Simulation summary

crystal, space group, case, functional, remark, result
reaction [Pd(H2O)4]²⁺ + CH2N5⁻ ⇌ [Pd(CH3N5)(OH)(H2O)2]⁺ + H2O in aqueous solution, -, "ligand, in any protonation state: 5-aminotetrazolate", DLPNO-CCSD(T)/CBS//B3LYP-D4 plus ωB97M-V/SMD solvation with no outer waters, the same calculation in ωB97M-V/SMD missed its lab check; the method's mean absolute error on like measurements is 9.5 log units, log10 of the binding constant at 25 °C 18.5
polar orthorhombic (Pca21) Hf0.5Zr0.5O2 with Ca on 3.12% of the cation sites and compensating vacancies on 1.56% of the O sites, -, "(111) film at -3% biaxial strain, one quasi-random Zr16Hf15CaO63 cell, uniform polarization reversal through the tetragonal structure", DFT (LDA), the same calculation in r2SCAN+rVV10 missed its lab check; real films switch at far lower fields, intrinsic coercive field from the path's steepest slope (forward) 9.3 MV/cm; intrinsic coercive field from the path's steepest slope (backward) 6.4 MV/cm
"hydroxylated α-cristobalite SiO2(101) (single silanols, 4.9 OH/nm²)", -, "Ru atom (in C7H5O2Ru; bonded to 7 C, and to O of the surface) of the adsorbed product of the step O-H* + RuCpEt(CO)2 → O-Ru(C5H5)(CO)2* + C2H6, coverage = 0.61/nm2", HSE06 ΔSCF on r2SCAN+rVV10 geometries, not checked against measurements; the product may have lower forms; less sure for a transition metal in a compound, core-level Ru 3d5/2 binding-energy shift (relative to Ru bonded to 8 C in gaseous RuCpEt(CO)2) 1.26 eV
amorphous indium-gallium oxide (1:1 In:Ga), -, "In atom (bonded to 6 O; 3.73 Å from the defect) at an O vacancy holding one H (charge -1; as H on metal; the missing O was bonded to 2 In and 1 Ga; nearest metals In at 1.8 Å, In at 2.1 Å, Ga at 2.1 Å, In at 3.7 Å and Ga at 3.7 Å)", DFT (r2SCAN), "not checked against measurements; a learned potential made the glass; metals trap two of the electrons, and in HSE06 such forms are almost never as stable as charge +1; without the cell's charged background, about 0.2 eV higher per unit of positive charge; with the core hole its sign may differ", initial-state In 1s binding-energy shift (relative to its element's mean in the defect-free film) 0.39 eV; initial-state In 1s binding-energy shift (relative to the same atom without the defect) -0.17 eV
Ge-Si bond breaking by H2O in the water-solvated GeH2(OH)-SiH3 cluster model of SiGe, -, "model with 3 extra explicit waters, reacting directly in pure water without forming an adduct", LC-ωPBE-D3(BJ)/SMD//B3LYP-D4, this method missed its lab check; the change with temperature is unreliable; ωB97M-V's barriers for Ge and SiGe are far above those from measured etch rates, "log10 of the Eyring rate per bond in s⁻¹ (80 °C, in pure water) -14.9; log10 of the Eyring rate per bond in s⁻¹ (160 °C, in pure water) -11.1"
an isolated pair of neutral Ne and Mn atoms, -, "lowest electronic state found, relative to the separate atoms", scalar-relativistic PBE0, not checked against measurements, interaction energy (0.9 Å apart) 71.64 eV; interaction energy (1 Å apart) 46.54 eV; interaction energy (1.1 Å apart) 29.86 eV; interaction energy (1.2 Å apart) 19.29 eV; interaction energy (1.3 Å apart) 12.73 eV; interaction energy (1.4 Å apart) 8.145 eV
T-phase (P42/nmc) Hf0.5Zr0.5O2 (110) film with 4 layers of metal ions and vacuum on both sides, -, "indices based on a 3.6 × 3.6 × 5.2 Å unit cell, layered Hf/Zr ordering, 2 adsorbed H2O per face, 26 Å² surface cell", LDA on r2SCAN+rVV10 geometries, not checked against measurements, energy relative to the bulk monoclinic (P21/c) phase and free H2O at 0 K -181.0 meV per cation; energy of the crystal that it was cut from relative to the bulk monoclinic (P21/c) phase 84.7 meV per cation
"AlN(0001), with NH2 on three in four of the top Al atoms and NH3 on the rest", -, "etch step *Al + *NH2 + HF(g) → *Al-F + NH3(g) (HF turning NH2 into NH3), 1.00 nm² cell", rev-vdW-DF2//r2SCAN+rVV10, not checked against measurements; includes a rearrangement after desorption; the polar slab has an unscreened field, desorption energy of the gaseous product -1.27 eV
germanium, Fd-3m, "one-dimensional strain normal to (110), laterally clamped", DFT-PBEsol, -, true tensile stress (at 18% tensile strain) 13.7 GPa; true tensile stress (at 21% tensile strain) 14.4 GPa; true tensile stress (at 24% tensile strain) 14.7 GPa; true tensile stress (at 27% tensile strain) 14.8 GPa; true tensile stress (at 30% tensile strain) 14.6 GPa; true tensile stress (at 33% tensile strain) 14.2 GPa
Mg at the coincidence interface of Rh(111) with Al-terminated α-Al2O3(0001), -, "one solute atom per 0.75 nm², matched at 3:1 surface cells, rotated by 30°, Al2O3 strained by -2.2% and -2.2%", RPBE, "the same calculation in r2SCAN missed its lab check; an idealized interface, with no sites tried inside the Al2O3; the cell's two interfaces act on each other across the thin layer; a lower structure may exist; a lower, rearranged form isn't counted", Rice-Wang change in the work of separation per solute atom (negative if embrittling) (solute on the Rh fracture surface) -0.07 eV
F-43m phase of GaAs with Zn-for-Ga substitution at 6.25% of the Ga positions (doping level 1.4×10²¹ cm⁻³), -, "neutral dopants in a periodic supercell, undoped r2SCAN lattice parameters, without SOC", DFT (r2SCAN), not checked against measurements, shift of the valence band edge on doping (aligned at the host's cores) 0.127 eV; spectral weight kept by the valence band edge 97 %; share of the valence band edge on Zn 3.1 %; shift of the conduction band edge on doping (aligned at the host's cores) 0.129 eV; spectral weight kept by the conduction band edge 97 %; share of the conduction band edge on Zn 1.6 %
gas-phase dissociation Zr(NMe2)(OH)2 → Zr(NMe2)(OH) + OH, -, -, B2GP-PLYP-D3(BJ)//ωB97X-D3(BJ), not checked against measurements; a ground state's spin is unsure, bond dissociation energy at 0 K 5.79 eV
hexagonal GaN (P63mc) in which Zn substitutes for 2.08% of the Ga (dopant concentration 9.2×10²⁰ cm⁻³), -, "neutral dopants in a periodic supercell, undoped r2SCAN lattice parameters, without SOC", HSE06 on r2SCAN geometries, not checked against measurements, shift of the valence band edge on doping (aligned at the host's cores) 0.156 eV; spectral weight kept by the valence band edge 90 %; share of the valence band edge on Zn 3.2 %; shift of the conduction band edge on doping (aligned at the host's cores) 0.055 eV; spectral weight kept by the conduction band edge 100 %; share of the conduction band edge on Zn 0.5 %
zinc monoxide, -, "oxygen–zinc divacancy, charge +1, spin 1/2, about C1 symmetry, nucleus: Zn with 4 O at 1.93 to 1.99 Å, 1.99 Å from the atom with the most spin", PBEsol on HSE06 geometries, the isotropic part lacks core polarization, isotropic ⁶⁷Zn hyperfine coupling a -14.2 MHz; axial ⁶⁷Zn hyperfine coupling b (A∥ = a + 2b) -2.25 MHz
clean (100)-oriented TiN surface, -, "full inhibitor layer of trimethoxy(propyl)silane (bound by Si(nPr)(OMe)3 → SiC5H13O2* + CH3O*), 1.78 nm² supercell, coverage of 1.7 molecules/nm²", RPBE//r2SCAN+rVV10, r2SCAN+rVV10 missed its lab check on layers' densities and losses; its electronic state is in doubt, mean reaction energy per molecule 0.96 eV; reaction energy of putting back the most weakly held molecule 1.68 eV
dissociative electron attachment to gas-phase SnO(OH)2 forming OH⁻ and SnO(OH), -, -, ωB97M-V//ωB97X-D3(BJ), not checked against measurements, thermochemical threshold energy at 0 K 1.13 eV
TiBr4 on 2×1-reconstructed Si0.5Ge0.5(100) with both atoms of each dimer capped by one H, -, "adsorbed without dissociation, 0.82/nm²", r2SCAN+rVV10, one random arrangement of the alloy, net Bader charge on the adsorbate -0.02 e; vacuum level shift on adsorption 0.01 eV
isolated neutral C–Ti atom pair, -, energetically most favorable electronic state identified, scalar-relativistic r2SCAN, -, highest occupied orbital energy (0.35 Å apart) -4.42 eV; highest occupied orbital energy (0.4 Å apart) -3.03 eV; highest occupied orbital energy (0.45 Å apart) -1.93 eV; highest occupied orbital energy (0.5 Å apart) -1.28 eV; highest occupied orbital energy (0.6 Å apart) -2.63 eV; highest occupied orbital energy (0.7 Å apart) -2.76 eV
amorphous In-Ga-Zn-O (In:Ga:Zn = 4:1:1), -, "O atom (bonded to 3 In and 1 Ga; 2.61 Å from the defect) at an O vacancy holding two H (charge 0; as two H on metals; the missing O was bonded to 2 In, 1 Ga and 1 Zn; nearest metals Ga at 2.0 Å, In at 2.4 Å, Zn at 2.4 Å, In at 2.5 Å and In at 3.2 Å)", DFT (r2SCAN), such values missed their lab check; a learned potential made the glass, quadrupole coupling C_Q of ¹⁷O -1.32 MHz; field-gradient asymmetry η 0.79
a-Al2O3 with an OH site density of 7.2 sites/nm², -, "reaction Ru(tmm)(CO)3 → Ru(tmm)(CO)2* + CO (Ru(tmm)(CO)3 = tricarbonyl(trimethylenemethane)ruthenium) at a full inhibitor layer of acetylacetone (enol) (bound by Hacac + OH* → C5H7O2* + H2O; 3.6 per nm²), less one molecule per cell,, cell footprint 1.11 nm², gas pressure set to 10 Pa", transition-state theory on r2SCAN+rVV10, not checked against measurements; an unconfirmed saddle; one patch of a glass that a learned potential made; the slab has a lower form; with estimated vibrations, log10 of the prefactor of the reaction from the adsorbed state in s⁻¹ (250 °C) 13.4; log10 of the rate constant of the reaction from the adsorbed state in s⁻¹ (250 °C) -7.1
"bare CoSi2(111), ending in a Si-Co-Si trilayer", -, "F atom (bonded to C; one of 3 alike) of intact adsorbed CF3, coverage 0.91 per nm²", RPBE ΔSCF on r2SCAN+rVV10 geometries, "its lab check passed, but had no case like this; at best metastable, as a reacted form is lower", "core-level F 1s binding energy (from the Fermi level, calibrated to one measured line) 686.28 eV"
monoclinic hafnium dioxide, P2_1/c, "complex of nitrogen replacing oxygen and hydrogen at an interstitial site, charge +2, at a 3-fold site of O, C1 symmetry, atom: the defect's H, with 1 N as neighbours", DFT (r2SCAN), -, "on-site force constant (stiffest axis, with all other atoms held) 40.1 eV/Å²; on-site force constant (middle axis, with all other atoms held) 7.31 eV/Å²; on-site force constant (softest axis, with all other atoms held) 2.29 eV/Å²; harmonic zero-point energy with H less that with D 97 meV"
the gas-phase dissociation SnMeF3 → SnF3 + CH3, -, -, r2SCAN-D4//ωB97X-D3(BJ), not checked against measurements, bond dissociation energy at 0 K 2.75 eV
a-InGaZnO4 (cooling rate 270 K/ps), -, "O atom (bonded to 1 In, 1 Ga and 1 Zn; 3.49 Å from the defect) at an O vacancy holding one H (charge -1; as H on metal; the missing O was bonded to 2 In, 1 Ga and 1 Zn; nearest metals In at 1.9 Å, Ga at 1.9 Å, Zn at 2.0 Å, In at 2.7 Å and Ga at 3.6 Å)", HSE06 on r2SCAN geometries, "such values missed their lab check; a learned potential made the glass; it may ionize in a larger cell; metals trap two of the electrons, and in HSE06 such forms are almost never as stable as charge +1", quadrupole coupling C_Q of ¹⁷O 5.80 MHz
Cu2O(100) with 5.6 bridging OH/nm² (model of native copper oxide), -, "reaction O-H* + HfCl4 → O-HfCl3* + HCl at a full inhibitor layer of butylphosphonic acid (bound by BuPO3H2 + OH* → PC4H10O3* + H2O; 5.6 per nm²), less one molecule per cell,, cell footprint 1.43 nm², gas pressure set to 10 Pa", transition-state theory on HSE06-D3(BJ)//r2SCAN+rVV10, "not checked against measurements; from a constrained structure, not a true saddle; the reference layer relaxed to a lower form; the true top may be higher; with estimated vibrations", Arrhenius activation energy of the reaction from the adsorbed state (250 °C) 1.21 eV; log10 of the rate constant of the reaction from the adsorbed state in s⁻¹ (250 °C) 0.9; log10 of the reaction probability per collision (250 °C) -10.9
wurtzite AlN with Ca on 12.5% of the cation sites and compensating vacancies on 4.17% of the N sites, -, "stress-free, one quasi-random Al42Ca6N46 cell", hybrid DFT (HSE06), the same calculation in r2SCAN+rVV10 missed its lab check, optical permittivity perpendicular to c 4.41; optical permittivity along c 4.59
sinoite (disilicon dinitride oxide), -, "complex of a nitrogen vacancy defect and hydrogen at an interstitial site, charge state -2", DFT (r2SCAN), such values missed their lab check, "initial-state N 1s binding-energy shift from the perfect crystal (one atom 3.3 Å from the defect's centre, the lower in value of 2 sorts there) -1.33 eV; initial-state N 1s binding-energy shift from the perfect crystal (one atom 3.3 Å from the defect's centre, the higher in value of 2 sorts there) -1.05 eV; initial-state O 1s binding-energy shift from the perfect crystal (one atom 3.3 Å from the defect's centre) -1.57 eV; initial-state N 1s binding-energy shift from the perfect crystal (one atom 3.5 Å from the defect's centre) -1.73 eV"
gaseous GeO(OH), -, name: hydroxooxogermanium, binary-encounter-Bethe (BEB) theory on Hartree-Fock orbitals with an ωB97M-V threshold, not checked against measurements; its ionization threshold is unsure, peak total electron-impact ionization cross section 5.79 Å²; electron energy at the peak of the ionization cross section 84 eV
amorphous SiO2 between TiN(001) electrodes with 1.7 more O per nm², -, added C atom (bonded to 3 Si at 1.74 to 1.81 Å; 2.7 Å into the amorphous SiO2 from the electrode's outer plane) at C on O's site (2.7 Å into the amorphous SiO2 from the electrode's outer plane) in a stack, r2SCAN ΔSCF, atoms' shifts narrowly missed their lab check; one small model of the interface; atoms move off their sites; the oxide's binding energies are probably too high, "core-level C 1s binding energy (from the Fermi level, calibrated to one measured line) 281.93 eV"
molecule of O2 occupying an interstice in an amorphous oxide of In and Zn in the atomic ratio 1:5, -, "next to a void, where at charge 0 it settles as molecular O2 in the triplet state, one O lacking metal bonds and the other forming a 2.34 Å bond to Zn", HISS, "a learned potential made the glass; not checked against measurements, and a related check on crystals missed; one site in one model; includes a lasting rearrangement of the glass", transition level below conduction band (0/-2) 0.81 eV; transition level below conduction band (0/-1) 1.80 eV; transition level below conduction band (-1/-2) -0.18 eV
Pt_2 cluster on a 1T-HfS2 monolayer, -, "lowest-energy configuration found, surface reaction allowed", r2SCAN+rVV10, "this method missed its lab check; it reacts with the surface, and a lower structure may well be missing", binding energy per atom against isolated adatoms (positive if bound) 0.12 eV; energy per atom relative to the bulk metal 1.37 eV; binding energy per atom against free atoms (positive if bound) 4.74 eV
C substituting for Si at the Σ11 (113)[1-10] symmetric tilt grain boundary in fluorite NiSi2, -, "most stable site, one solute atom per 0.72 nm²", DFT (r2SCAN), -, shortest C-Si distance from the solute 1.82 Å; shortest C-Ni distance from the solute 2.05 Å; Bader charge of the C solute -1.94 e; Voronoi volume of the C solute 10.5 Å³